Ce2MnN3 (103) surface (space group Immm, No. 71)
functional: PBEsol
work function: 3.67 eV

Co2WZn (211) surface (space group Fm-3m, No. 225)
functional: r2SCAN
work function: 4.42 eV

ordered Zr0.5Ti0.5Co2 (100) surface (space group F-43m, No. 216)
functional: r2SCAN
work function: 4.15 eV

NbGe (space group P213), (210) surface
functional: r2SCAN
work function: 4.41 eV

VW (110) surface (space group Imma, No. 74)
functional: r2SCAN
work function: 4.13 eV

Mo3Sn (001) surface (space group P4/nmm, No. 129)
functional: r2SCAN
work function: 4.72 eV

Ca2Pb3Sr3 (0001) surface (space group P63/mcm, No. 193)
functional: r2SCAN
work function: 2.80 eV

Zr5Si3C (space group P63/mcm), (11-20) surface
functional: r2SCAN
work function: 4.38 eV

B6TaTi2 (11-23) surface (space group R-3m, No. 166)
functional: r2SCAN
work function: 4.53 eV

Pt2Rh (01-11) surface (space group P-3m1, No. 164)
functional: r²SCAN+rVV10
work function: 5.54 eV

AuPtSe4 (001) surface (space group P2/m, No. 10)
functional: r²SCAN+D4
work function: 5.34 eV

B2GeOs5Ta2 (311) surface (space group P4/mbm, No. 127)
functional: PBEsol
work function: 4.91 eV

Ca3Pt2 (310) surface (space group P4/mbm, No. 127)
functional: r2SCAN
work function: 2.95 eV

Ba5OTl3 (110) surface (space group P4/nmm, No. 129)
functional: r2SCAN
work function: 2.56 eV

Fe2SiB2 (space group Cmmm), (061) surface
functional: r2SCAN
work function: 4.87 eV

L12 GeNi3 (111) surface
functional: r²SCAN+rVV10
work function: 4.99 eV